First-principles data

| crystal | case | functional | remark | harmonic wavenumber [cm-1] |
|---|---|---|---|---|
| α-cristobalite SiO₂(101) surface with 4.9 single silanol groups per nm² | band of the torsion of OH bonded to Si (the higher in wavenumber of 2 such; one mode per cell) at the reacting site after the step Hf-O-H* + GaMe3 → Hf-O-GaMe2* + CH4 (earlier: HfCl4 binds at O-H and loses Cl as HCl, then H2O replaces the grafted group's Cl with OH, releasing HCl (three times)), A_cell = 1.6 nm² | r²SCAN+rVV10 | such values missed their lab check in r2SCAN+rVV10; the product may have lower forms | 899 |